First-principles data

## tantalum diboride (space group P6/mmm, hexagonal), Co diffusing by the vacancy mechanism, replacing tantalum, with a tantalum-site vacancy as its partner
RPBE on r2SCAN geometries results
remark: the same calculation in r2SCAN missed its lab check; an upper bound
extrinsic diffusion activation energy (fixed vacancy concentration): 4.67 eV

## 4H-silicon carbide, O incorporated on the C sublattice adjacent to O incorporated on the C sublattice (O_C–O_C), 4H polytype, charge -1, spin 1/2, on the hexagonal site of C and the hexagonal site of C, about C1 symmetry, nucleus: Si with 3 C at 1.90 to 1.95 Å, 2.98 Å from the atom with the most spin
DD-PBE0 on HSE06 geometries results
Voronoi atomic spin population ρ: 0.104 electrons

## bare W(110), surface W atom (bonded to H and 10 W, and to C of the adsorbate; level with the adsorbate-free surface's top heavy atom; one of 2 alike) beside reacted EtI (split into C2H5 (on W) and I (on W)), coverage 0.88 per nm²
r2SCAN on r2SCAN+rVV10 geometries results
remark: other products may be lower
atoms-in-molecules (AIM) charge on W in the ground state: 0.22 e
q_Bader(W) with the core hole (hole charge included): -0.36 e
difference between the highest and lowest initial-state W 4f7/2 shifts of like atoms: 0.07 eV

## B4 zinc oxide, Zn vacancy adjacent to a H interstitial defect (V_Zn–H_i), charge +1, spin 1, about Cs symmetry, nucleus: O with 4 Zn at 1.95 to 1.98 Å, 3.04 Å from the atom with the most spin, mean of 2 alike
HSE results
isotropic hyperfine parameter a for ¹⁷O: -1.88 MHz
axial component of the ¹⁷O hyperfine tensor, (A∥ − A_iso)/2: -3.00 MHz
¹⁷O quadrupole coupling constant: -0.67 MHz
asymmetry parameter of the electric-field-gradient (EFG) tensor: 0.27
Voronoi atomic spin population ρ: 0.032 electrons
spin-up minus spin-down s occupation in the atom's PAW sphere: 0.001 electrons